[rev-vdW-DF2] reaction Ti(CH3)2(Cp)* → Ti(CH3)2* + (Cp)* on Si-terminated C49-TiSi2(021) (axes a < c < b) (remark: this method puts whole depositions too far uphill; a bond is so stretched that an adsorbate may be little more than its pieces): reaction energy (each species adsorbed separately) = 0.39 eV
[transition-state theory on HSE06-D3(BJ)//r2SCAN+rVV10] methylated a-SiO2 (SiOCH model) with 2.8 Si-CH3 and 1.4 OH per nm², reaction Ru(tmm)(CO)3 → Ru(tmm)(CO)2* + CO (Ru(tmm)(CO)3 = tricarbonyl(trimethylenemethane)ruthenium) at a full inhibitor layer of (dimethylamino)dimethyl(3,3,3-trifluoropropyl)silane (bound by SiMe2(C2H4CF3)(NMe2) + H* → SiC5H10F3* + C2H7N; 0.7 per nm²), 10 Pa gas pressure, 1.45 nm² cell (remark: not checked against measurements; one patch of a glass that a learned potential made; the slab may have a lower form; with estimated vibrations): Arrhenius activation energy of the reaction from the adsorbed state (250 °C) = 1.93 eV, log10 of the rate constant of the reaction from the adsorbed state in s⁻¹ (250 °C) = -5.5, log10 of the reverse rate constant in s⁻¹ (250 °C) = 12.5, Arrhenius activation energy of desorption of the gaseous product (250 °C) = 0.11 eV, log10 of the rate constant of desorption of the gaseous product in s⁻¹ (250 °C) = 12.9, log10 of the reaction probability per collision (250 °C) = -18.2
[rev-vdW-DF2//r2SCAN+rVV10] clean tungsten (110) surface, inhibitor layer of butylamine (bound by BuNH2 → C4H10N* + ½ H2), cell footprint 1.48 nm² (remark: r2SCAN+rVV10 missed its lab check on layers' densities and losses; this form may be reached only by further steps): reaction energy per added molecule (from 4 to 4.7 per nm²) = -1.28 eV, reaction energy per added molecule (from 4.7 to 5.4 per nm²) = -1.36 eV, reaction energy per added molecule (from 5.4 to 6.1 per nm²) = -0.74 eV, reaction energy per added molecule (from 6.1 to 6.7 per nm²) = 1.41 eV
[transition-state theory on CCSD(T)//PBE0-D3(BJ)] gas-phase reaction BH2(NEtMe) → BH3 + MeN=CHMe (remark: not checked against measurements; the saddle lies below the separated products): log10 of the high-pressure rate constant in s⁻¹ (200 °C) = -10.5, log10 of the high-pressure rate constant in s⁻¹ (300 °C) = -6.3, log10 of the high-pressure rate constant in s⁻¹ (400 °C) = -3.3
[r2SCAN+rVV10] MeSO3H adsorbed on bare β-Mo2N(001), molecular adsorbate, areal density 0.69 nm⁻² (remark: the surface is metastable, as it has a lower form; at best metastable, as a reacted form is lower in r2SCAN+rVV10): net Bader charge on the adsorbate = -0.09 e, work function change on adsorption = -0.99 eV
[DD-PBE0] O interstitial in amorphous Ga-Zn-O (Ga:Zn = 5:1), site that at defect charge 0 hosts a peroxo group, with two O–Ga bonds of 1.94 and 2.03 Å from one O and two of 1.91 and 2.08 Å from the other (remark: a learned potential made the glass; not checked against measurements, and a related check on crystals missed; one site in one model): transition level below conduction band (0/-2) = 2.36 eV, transition level above valence band (0/-2) = 2.29 eV
[transition-state theory on ωB97M-V//r2SCAN+rVV10] GaAs(110) clean surface, reaction SiH4(g) → SiH3* + H* (dissociative adsorption; SiH3 goes to the As atom and H to the Ga atom) at two top atoms that surface each other across a trough (bare Ga and bare As), cell cross-section 1.35 nm² parallel to the surface (remark: r2SCAN+rVV10 missed its lab check on barriers): log10 of the rate of crossing the barrier in s⁻¹ (from the gas at 1 Torr, per free site, 400 °C) = -0.5, log10 of the rate of crossing the barrier in s⁻¹ (from the gas at 1 Torr, per free site, 550 °C) = 0.0, log10 of the rate of crossing the barrier in s⁻¹ (from the gas at 1 Torr, per free site, 700 °C) = 0.3, log10 of the rate constant of crossing the barrier in s⁻¹ (from the adsorbed state, 400 °C) = 6.2, log10 of the rate constant of crossing the barrier in s⁻¹ (from the adsorbed state, 550 °C) = 7.1, log10 of the rate constant of crossing the barrier in s⁻¹ (from the adsorbed state, 700 °C) = 7.7
[HSE06-D3(BJ)//r2SCAN+rVV10] a-Al2O3 with an OH site density of 7.2 sites/nm², reaction AlMe3 → AlMe2* + Me* (AlMe3 = trimethylaluminium) at a full inhibitor layer of (dimethylamino)trimethylsilane (bound by SiMe3(NMe2) + H* → SiC3H9* + C2H7N; 2.7 per nm²), cell footprint 1.11 nm² (remark: not checked against measurements; one patch of a glass that a learned potential made; the slab has a lower form): reaction energy (from the separated reactants to the adsorbed products) = 0.17 eV
[r²SCAN] Ta at the Σ5 symmetric tilt grain boundary on the (310) plane with [001] tilt axis in fcc Cu, Cu substitutional site, 2.1 Å off the boundary plane, 1 solute/0.81 nm² (remark: this method missed its lab check): segregation energy from a substitutional site in bulk Cu (negative if bound) = -0.36 eV
[RPBE] θ-Al2Cu in I4/mcm, no. 140, Co_Al center (remark: not checked against measurements): lowest principal value of the elastic dipole (positive if it expands the crystal) = -7.6 eV, middle principal value of the elastic dipole (positive if it expands the crystal) = -3.5 eV, highest principal value of the elastic dipole (positive if it expands the crystal) = -2.1 eV
[RPBE] diffusion of the pair of substitutional Cl and a vacancy on Ni sites in bulk CsCl-type NiAl (remark: not checked against measurements): migration barrier = 2.58 eV
[GGA-PBEsol] oxygen adatom on silver (111) (remark: the same calculation in r2SCAN+rVV10 missed its lab check on barriers): hopping diffusion barrier in the easiest direction = 0.346 eV
[DD-RSH-CAM] ScAl7N8 in Cm, Mg on Al's site, an ordered alloy, on the 2a site with 4 N neighbours at a mean 1.91 Å (remark: a lower state may be missing; a further charge may be stable; this method missed its lab check): lowest stable charge = -1 e
[HSE06 on r2SCAN+rVV10 geometries] strontium-doped tetragonal HfO2 (space group P42/nmc) with Sr on 6.25% of its cation sites and compensating vacancies on 3.12% of its O sites, epitaxially strained to the (111) plane of the polar phase at -2% biaxial strain, in its own lowest-energy orientation, single Hf30Sr2O62 SQS (remark: not checked against measurements; the tetragonal cell is distorted, and is tetragonal only on average): computed band gap (counting any defect levels) = 5.79 eV
[PBE0-D3(BJ)//ωB97X-D3(BJ)] removal of one bromine atom from an isolated MoBr2(CO)4 molecule to leave MoBr(CO)4 (remark: not checked against measurements): bond dissociation energy at 0 K = 2.54 eV
[RPBE on r2SCAN+rVV10 geometries] Pt (single atom) / free-standing pristine 1L 1T-SnS2 (remark: the same calculation in r2SCAN+rVV10 missed its lab check): binding energy (at its deepest site, against the free atom, positive if bound) = 3.92 eV, energy relative to the free atom (at the transition state for passing through) = -1.72 eV
[PBEsol + Landauer transport] Cu(111) / Ir(111) heterojunction, both fcc, listed from the bottom up, coherent, strained by up to 3.8%, close-packed rows parallel (remark: the same calculation in r2SCAN missed its lab check; an idealized interface): specific resistance = 0.437 fΩ m², mean electron reflection probability (incident from the lower Cu) = 20.2 %, mean electron reflection probability (incident from the upper Ir) = 56.7 %, Landauer conductance per area = 0.8798 ×10¹⁵ S/m²
[LC-ωPBE-D3(BJ)/SMD//B3LYP-D4 with no outer waters] the aqueous equilibrium [Ti(H3SiO4)(OH)3(H2O)2] + H4SiO4 ⇌ [TiO(H3SiO4)2(H2O)3] + H2O, ligand, in any protonation state: silicate (remark: not checked against measurements, and ωB97M-V/SMD's mean absolute error on binding constants is 8.1 log units): log10 of the equilibrium constant at 25 °C = 1.9
[LDA on r2SCAN+rVV10 geometries] isolated slab with 2 metal-atom layers built from bulk ferroelectric Pca21 HfO2 in the (001) orientation, polar axis [001], coverage of 2 H2O per 26 Å² on each face, with 1 H⁺ per 26 Å² shifted from the positive face to the negative face (remark: not checked against measurements): surface energy (mean of both faces, relative to the crystal and free H2O at 0 K) = -0.59 J/m2, energy relative to the bulk monoclinic (P21/c) phase and free H2O at 0 K = -430.2 meV per cation, energy of the crystal that it was cut from relative to the bulk monoclinic (P21/c) phase = 48.6 meV per cation
[G₀W₀@r2SCAN + r2SCAN relaxation energies] alpha-Si3N4 in P31c, Rh on Si's site, on the 6c site with 4 N neighbours at a mean 1.74 Å (remark: less sure for a partly filled d or f shell; the host's gap may be too narrow; not converged with the cell's size; not checked against measurements): transition level above valence band (+1/0) = 1.93 eV
[r2SCAN + a Boltzmann size-effect model] ε-Au3In, (111)-oriented top face, current lying in the (111) plane and normal to [10-1], single-crystalline, specularity p = 0, a axis shorter than b (remark: not checked against measurements; its bulk resistivity comes from a calculation that missed its lab check): square-wire resistivity at 295 K (5 nm wide) = 31.7 μΩ cm, square-wire resistivity at 295 K (10 nm wide) = 21.3 μΩ cm, square-wire resistivity at 295 K (20 nm wide) = 16.2 μΩ cm
[harmonic transition-state theory on optB88-vdW//rev-vdW-DF2] reaction CH3CCH* + O* → CH3CC* + OH* on the Mo(321) surface (remark: the same calculation in rev-vdW-DF2 missed its lab check on barriers): log10 of the forward rate constant in s⁻¹ (200 °C, per site at unit coverages) = -1.8, log10 of the forward rate constant in s⁻¹ (300 °C, per site at unit coverages) = 0.8, log10 of the forward rate constant in s⁻¹ (400 °C, per site at unit coverages) = 2.6, log10 of the backward rate constant in s⁻¹ (300 °C, per site at unit coverages) = 4.5
[one-shot HSE06 on r2SCAN+rVV10 orbitals and geometries] unsupported (100) nanosheet of 8 cation layers taken from cubic rock-salt MgO (Fm-3m), 2×2 cell, with 1 × (O replaced by 2 Cl) on each face per 35 Å² cell (remark: not checked against measurements; the k-mesh can miss a band edge): electron affinity (from the bulk band edge, mean of both faces) = 2.79 eV
[r2SCAN-D4//PBE0-D3(BJ)] the gas-phase reaction AlEt2Cl + HF → AlEt2F + HCl: reaction enthalpy at 298 K = -21.0 kJ/mol
[scalar-relativistic CCSD(T)] isolated neutral In–Ir diatomic system, lowest-energy state found, zero impact parameter, as a function of c.m. collision energy (remark: not checked against measurements; lacks spin-orbit coupling, which matters here): distance of closest approach (at 1 eV) = 1.980 Å, distance of closest approach (at 3 eV) = 1.900 Å, distance of closest approach (at 10 eV) = 1.734 Å, distance of closest approach (at 30 eV) = 1.516 Å, distance of closest approach (at 100 eV) = 1.246 Å
[ωB97M-V//ωB97X-D3(BJ)] the gas-phase dissociation C6H5I⁻ → C6H4I (SMILES Ic1[c]cccc1) + H⁻, parent molecule: iodobenzene (remark: not checked against measurements): dissociation energy at 0 K = 4.49 eV
[GGA-PBEsol] Lu-doped, O-deficient anatase TiO2 (2 Lu_Ti + 1 V_O in 16 f.u.), lowest-energy configuration found, zero stress, space group P1 (remark: not checked against measurements): lowest zone-center optical phonon (47-atom cell, no LO-TO splitting) = 53 cm-1, highest zone-center optical phonon (47-atom cell, no LO-TO splitting) = 871 cm-1
[r2SCAN + spin-orbit coupling + Boltzmann transport with a constant mean free path] ζ′-Au5Sn, structure optimized with r2SCAN (remark: not checked against measurements): transverse orbital magnetoresistance Δρ/ρ (averaged over three axes, with field times mean free path at 100 T nm) = 2.1 %, transverse orbital magnetoresistance Δρ/ρ (averaged over three axes, with field times mean free path at 1000 T nm) = 51 %, longitudinal orbital magnetoresistance Δρ/ρ (averaged over three axes, with field times mean free path at 100 T nm) = 1.2 %, longitudinal orbital magnetoresistance Δρ/ρ (averaged over three axes, with field times mean free path at 1000 T nm) = 32 %
[ωB97M-V//r2SCAN+rVV10] clean GaN(11-20), reaction Mg(C5H5)2(g) → MgC5H5* + C5H5* (dissociative adsorption; MgC5H5 goes to the Ga atom and C5H5 to the N atom) at two top atoms that surface each other across a trough (bare Ga and bare N), 1.14 nm² cell (remark: not checked against measurements): adsorption energy before reaction (negative if bound) = -1.98 eV
[CCSD(T)//ωB97X-D3(BJ)] ionizing collision of an electron with a free VI4 molecule producing VI3 + I⁺ + 2e (remark: not checked against measurements; some of this molecule's thresholds have a large triples correction; includes a large, rough spin-orbit shift): thermochemical threshold energy at 0 K = 12.27 eV
[rev-vdW-DF2] reaction RhO(Cp)* → RhO* + (Cp)* on Rh(211) (remark: this method puts whole depositions too far uphill; a bond is so stretched that an adsorbate may be little more than its pieces): reaction energy (each species adsorbed separately) = -0.07 eV
[LAK on r2SCAN geometries] amorphous multicomponent oxide with In, Ga and Zn cations in a mole ratio of 2:1:1, H atom (neighbours In at 1.95 Å (which has 4 O), In at 2.03 Å (6 O); nearest O at 2.60 and 2.66 Å) at an O vacancy holding one H (charge 0; as H on metal; the missing O was bonded to 3 In and 1 Zn; nearest metals In at 1.8 Å, Zn at 2.1 Å, In at 2.2 Å, In at 2.4 Å and Ga at 3.3 Å) (remark: a learned potential made the glass; it may ionize in a larger cell; this form is never the stable one in HSE06): net s spin on the atom (in its PAW sphere) = 0.055 electrons